First-principles data

amorphous InGaZnO4 quenched at 270 K/ps, O atom (bonded to 1 In and 3 Zn; 3.30 Å from the defect) at interstitial H (charge +1; as a hydroxyl; nearest metals Zn at 2.3 Å, In at 2.5 Å, Zn at 2.8 Å, In at 2.9 Å and Zn at 3.1 Å) by HSE06 on r²SCAN geometries (remark: such values missed their lab check; a learned potential made the glass) → quadrupole coupling C_Q of ¹⁷O -2.84 MHz
HfO2 (polar orthorhombic, No. 29) doped with In and Ta on 12.5% and 12.5% of the cation sites respectively, zero external stress, random alloy modelled by one Hf24In4Ta4O64 SQS by PBEsol (remark: not checked against measurements) → mean optical permittivity 5.26
Cl-Si(111) with one Si-Cl bond on each topmost Si atom, recoil ejection of SiCl from the surface, kick 25° from the outward normal at a random open azimuth to the group SiCl as a whole, which has 3 Si-Si bonds to the surface and whose Si lies 2.06 Å below the highest atom, 1.15 nm² cell at 0 K by HSE06 on r²SCAN geometries (remark: the same calculation in r2SCAN missed its lab check on differences between elements' cohesive energies) → frozen-atom removal energy (to take neutral SiCl far away with every atom frozen) 6.22 eV
C2(ads) on NiSi(111) with Ni/Si termination by r²SCAN+rVV10//rev-vdW-DF2 (remark: the same calculation in rev-vdW-DF2 missed its lab check) → formation energy (against CH4(g) and H2(g)) 3.79 eV
amorphous oxide with a metal composition of In:Ga:Zn = 4:2:3, H atom (neighbours Zn at 1.76 Å (which has 4 O), In at 1.87 Å (5 O); nearest O at 2.61 and 2.64 Å) at interstitial H (charge -1; as H on metal; nearest metals Zn at 1.8 Å, In at 1.9 Å, Zn at 3.0 Å, Zn at 3.1 Å and In at 3.2 Å) by LAK on r²SCAN geometries (remark: such values missed their lab check, which had only other elements; a learned potential made the glass; usually not the lowest form at this charge) → quadrupole coupling C_Q of ²H 0.066 MHz, field-gradient asymmetry η 0.09
bixbyite indium oxide (Ia-3, no. 206), niobium dopant on an indium site, In site with C2 symmetry, charge state +2, free-carrier scattering neglected by PBEsol (partly with r²SCAN force constants) + T-matrix and Boltzmann transport (remark: the same calculation in r2SCAN missed its lab check on dopants that give free carriers; the defect's scattering is probably a little low) → threshold defect concentration (lowering the lattice thermal conductivity at 300 K by 10%) 1.2e+20 cm⁻³
AlN (aluminum nitride), calcium dopant on an aluminum site, total magnetic moment 2 μB for q = +1 and 1 μB for q = 0 by r2SCAN (remark: from an extrapolated curve; such values missed their lab check) → relaxation energy (charge +1, from the geometry of charge 0) 0.37 eV, Huang Rhys factor (charge +1, from the geometry of charge 0) 6.2
Ru2Si (Pnma), free-standing 0.43 nm diameter [100] nanowire, 6 atoms per repeat, as Ru4Si2 by PBEsol on rescaled r²SCAN geometries (remark: this method missed its lab check on elements' work functions) → work function 4.55 eV
silanol-terminated SiO2 (α-cristobalite, (101) face) with 4.9 single ≡Si–OH sites per nm², C atom (in C4H12N2Si; bonded to 3 H and N; one of 4 alike) of the adsorbed product of the step O-SiH(NMe2)2* + H → O-Si(NMe2)2* + H2 (earlier: SiH(NMe2)3 binds at O-H and loses NMe2 as HNMe2), coverage = 0.61/nm2 by r²SCAN+rVV10 (remark: the product may have lower forms) → shortest bond length C-H 1.09 Å, longest bond length C-H 1.10 Å, bond length C-N 1.47 Å, height above the adsorbate-free surface's top heavy atom 1.6 Å
BF3 adsorbed on TiN(111), with a full layer of O in the places of the next N, coverage 1.08 per nm², intact by vdW-DF2 (remark: not checked against measurements; an idealized termination) → adsorption energy (negative if bound) -0.28 eV
NiGe (nickel germanide) (Pnma, no. 62), slip along [001] on the (010) plane, 1.72 Å gap between the atomic planes sheared past each other, unit cell with b < a < c by PBEsol on r²SCAN geometries (remark: not checked against measurements) → unstable stacking fault energy (relaxed only along the normal) 1729 mJ/m²
oxygen-vacancy–fluorine complex near the interface of an amorphous HfO2 film on amorphous In2O3, 0.6 angstroms inside the In2O3 (amorphous) from interface 1 by HISS (remark: one site in one model; a lower structure may be missing; not checked against measurements) → binding energy (positive if bound) relative to a free F atom (Fermi level at the VBM of amorphous In2O3) 2.21 eV, binding energy (positive if bound) relative to a free F atom (Fermi level at mid-gap of amorphous In2O3) 3.69 eV
TiBr4* on Si-terminated TiSi(210) (cell axes b < c < a) by rev-vdW-DF2 (remark: this method missed its lab check on binding energies) → harmonic free energy of adsorption at 10 Pa (200 °C) -1.16 eV, harmonic free energy of adsorption at 10 Pa (300 °C) -0.88 eV, harmonic free energy of adsorption at 10 Pa (400 °C) -0.62 eV
reaction HCN* → CH* + N* on Si-terminated ZrSi2(021) (axes c < a < b) by harmonic transition-state theory on RPBE//rev-vdW-DF2 → log10 of the forward rate constant in s⁻¹ (200 °C) 1.3, log10 of the forward rate constant in s⁻¹ (300 °C) 3.4, log10 of the forward rate constant in s⁻¹ (400 °C) 4.9, log10 of the backward rate constant in s⁻¹ (300 °C, per site at unit coverages) -7.1, log10 of the reaction probability per collision from the gas (300 °C) -5.9
amorphous oxide with a metal composition of In:Ga:Zn = 10:1:1, Ga atom (bonded to 4 O; 3.92 Å from the defect) at an O vacancy holding one H (charge +1; as H on metal; the missing O was bonded to 3 In; nearest metals In at 2.1 Å, In at 2.2 Å, In at 2.3 Å, In at 3.5 Å and In at 3.8 Å) by LAK on r²SCAN geometries (remark: such values missed their lab check; a learned potential made the glass) → quadrupole coupling C_Q of ⁷¹Ga 16.2 MHz
β-silicon nitride (P63/m, no. 176), lead dopant on a silicon site by DD-RSH-CAM (remark: this charge state isn't settled) → distance from the Pb atom to its nearest neighbour, N (charge +1) 2.01 Å, displacement of the Pb atom from the lattice site (charge +1) 0.15 Å, distance from the Pb atom to its nearest neighbour, N (charge 0) 2.03 Å, displacement of the Pb atom from the lattice site (charge 0) 0.10 Å, distance from the Pb atom to its nearest neighbour, N (charge -2) 2.21 Å, displacement of the Pb atom from the lattice site (charge -2) 1.91 Å
TaSi2 (tantalum disilicide) (P6222, no. 180), neutral tantalum vacancy defect, chemical potentials bounded by the elemental phases or spontaneous vacancy formation, competing compounds not considered by PBEsol on r²SCAN geometries (remark: not checked against measurements) → formation energy (Ta-rich) 3.29 eV, formation energy (Si-rich) 1.54 eV
amorphous Al2O3 with 7.2 OH per nm², reaction O-H* + AlMe3 → O-AlMe2* + CH4 (AlMe3 = trimethylaluminium) at a full inhibitor layer of acetic acid (bound by AcOH + OH* → C2H3O2* + H2O; 5.4 per nm²), 1.11 nm² cell by ωB97M-V//r²SCAN+rVV10 (remark: not checked against measurements; one patch of a glass that a learned potential made; the reference layer relaxed to a lower form; the slab has a lower form) → reaction energy (from the separated reactants to the adsorbed products) -0.68 eV, reaction energy (from the separated reactants to the separated products) -2.06 eV
the reaction Mo((CH3)3CNH)(NH)* + H* → Mo(NH)* + (CH3)3CNH2* on Mo/N-terminated β-Mo2N(001) by harmonic transition-state theory on rev-vdW-DF2 (remark: this method missed its lab check on barriers; only an estimate, as no saddle converged) → log10 of the forward rate constant in s⁻¹ (200 °C, per site at unit coverages) -11.4, log10 of the forward rate constant in s⁻¹ (300 °C, per site at unit coverages) -7.1, log10 of the forward rate constant in s⁻¹ (400 °C, per site at unit coverages) -4.1
hydroxylated anatase TiO2(001) surface (4.7 terminal OH/nm²), surface Ti atom (bonded to 5 O, and to O of the adsorbate; 1.5 Å below the adsorbate-free surface's top heavy atom) beside the adsorbed product of the step O-TiCl3* + H2O → O-TiCl2(OH)* + HCl (earlier: TiCl4 binds at O-H and loses Cl as HCl), coverage = 0.78/nm2 by r²SCAN+rVV10 (remark: the real surface's full reconstruction is left out; the product may have lower forms) → shortest bond length Ti-O 1.82 Å, longest bond length Ti-O 2.17 Å, bond length Ti-O (to the adsorbate) 2.00 Å
CH3N(CH2)CH2O* + O* -> CH3N(CH2)CHO* + OH* on Cu (111) by harmonic transition-state theory on r²SCAN+rVV10//rev-vdW-DF2 (remark: the same calculation in rev-vdW-DF2 missed its lab check on barriers) → log10 of the forward rate constant in s⁻¹ (200 °C, per site at unit coverages) 7.2, log10 of the forward rate constant in s⁻¹ (300 °C, per site at unit coverages) 8.3, log10 of the forward rate constant in s⁻¹ (400 °C, per site at unit coverages) 9.0, log10 of the backward rate constant in s⁻¹ (300 °C, per site at unit coverages) 0.9
bare Mo(110), Cl atom (bonded to Hf, and to 2 Mo of the surface) of intact adsorbed HfCl4, coverage 0.89 per nm² by RPBE ΔSCF on r²SCAN+rVV10 geometries (remark: its lab check passed, but had no case like this) → core-level Cl 2p3/2 binding energy (from the Fermi level, calibrated to one measured line) 199.54 eV
bare Pt(111) surface, reaction Hf(MeCp)2Me2 → Hf(MeCp)2Me* + Me* (Hf(MeCp)2Me2 = dimethylbis(methylcyclopentadienyl)hafnium), 1.07 nm² supercell by rev-vdW-DF2//r²SCAN+rVV10 (remark: r2SCAN+rVV10 missed its lab check on barriers; its electronic state is in doubt) → transition-state energy (relative to the separated reactants) -1.44 eV
near-interface As dangling bond back-bonded to one Al, one Ga and one In in Al2O3/As-terminated In0.5Ga0.5As(001), 1.0 Å into the In0.5Ga0.5As from interface 2, the lower As-terminated (001) face of In0.5Ga0.5As against Al2O3, total charge 0, reaction: As-H → bare As + H in a nearby bond by HISS (remark: one path at one site in one model; the bonds that change differ from those named; an end point may not be fully relaxed; more than one step, with one saddle converged; the path dips below its end; the products have a lower arrangement; not checked against measurements) → reverse barrier 0.79 eV
the gas-phase abstraction Ru(EtCp)(dmpd) + CH3 → Ru(cyclo[C(CHCH3)CHCHCHCH])(dmpd) + CH4, dmpd: 2,4-dimethylpentadienyl by transition-state theory with Eckart tunneling on ωB97M-V//ωB97X-D3(BJ) (remark: not checked against measurements) → log10 of the rate constant in cm³ molecule⁻¹ s⁻¹ (100 °C, high-pressure limit) -18.3, log10 of the rate constant in cm³ molecule⁻¹ s⁻¹ (200 °C, high-pressure limit) -17.4, log10 of the rate constant in cm³ molecule⁻¹ s⁻¹ (300 °C, high-pressure limit) -16.7, log10 of the rate constant in cm³ molecule⁻¹ s⁻¹ (400 °C, high-pressure limit) -16.2
wurtzite BeO with Zn on 41.7% of the cation sites, stress-free, one quasi-random Be28Zn20O48 cell by LDA (remark: not checked against measurements) → longitudinal sound speed along c at open circuit 8.66 km/s
Al(CH3)ClI* dissociation to AlClI* + CH3* on Al3Ta(110)-Al by harmonic transition-state theory on RPBE//rev-vdW-DF2 (remark: the saddle has no imaginary mode on a rigid slab) → log10 of the forward rate constant in s⁻¹ (200 °C) 4.6, log10 of the forward rate constant in s⁻¹ (300 °C) 6.0, log10 of the forward rate constant in s⁻¹ (400 °C) 6.9, log10 of the backward rate constant in s⁻¹ (300 °C, per site at unit coverages) 9.1, log10 of the reaction probability per collision from the gas (300 °C) -1.9
Ru(PF2)(PF3)2* → Ru(PF3)2* + PF2* on Ru(0001) by harmonic transition-state theory on RPBE//rev-vdW-DF2 → log10 of the forward rate constant in s⁻¹ (200 °C) 3.9, log10 of the forward rate constant in s⁻¹ (300 °C) 5.4, log10 of the forward rate constant in s⁻¹ (400 °C) 6.4, log10 of the backward rate constant in s⁻¹ (300 °C, per site at unit coverages) 9.0
anatase cell of 8 TiO2 units in which lutetium replaces 2 of the titanium atoms and 1 oxygen atom is missing, lowest-energy configuration found, zero stress, space group P1, axes of the ideal anatase cell with a ≤ b by LDA (remark: not checked against measurements; the anatase cell is probably only metastable; the anatase cell is partly reconstructed) → lattice constant a 3.516 Å, lattice constant b 3.673 Å, lattice constant c 10.395 Å, volume per formula unit 33.44 Å³, largest deviation of a cell angle from 90° 3.8 degrees
Al3Ti (I4/mmm), 0.2 at.% excess Ti, D022 structure by RPBE + transition-state theory with r²SCAN vibrations (remark: the same calculation in r2SCAN missed its lab check on diffusion in compounds; a lower path may exist) → Arrhenius activation energy at 300 °C of the net-transport (not tracer) diffusivity of Ti (along c) 3.23 eV, log10 of the net-transport (not tracer) diffusivity of Ti in cm²/s at 100 °C (along c) -45.9, log10 of the net-transport (not tracer) diffusivity of Ti in cm²/s at 300 °C (along c) -30.7, log10 of the net-transport (not tracer) diffusivity of Ti in cm²/s at 400 °C (along c) -26.5
reaction [NiCl2]2(g) + 4 SiH2Cl2(g) → Ni2Si(s) + 3 SiCl4(g) + 4 H2(g) by ωB97M(2) with measured sublimation enthalpies and rev-vdW-DF2's formation energy of the solid (remark: the same calculation in ωB97M-V missed its lab check) → reaction enthalpy at 298 K -5.70 eV
an isolated pair of neutral Be atoms, lowest electronic state found, relative to the separate atoms by scalar-relativistic Hartree-Fock (remark: not checked against measurements) → interaction energy (0.6 Å apart) 43.26 eV, interaction energy (0.7 Å apart) 29.62 eV, interaction energy (0.8 Å apart) 21.54 eV, interaction energy (0.9 Å apart) 16.15 eV, interaction energy (1 Å apart) 12.17 eV, interaction energy (1.1 Å apart) 9.109 eV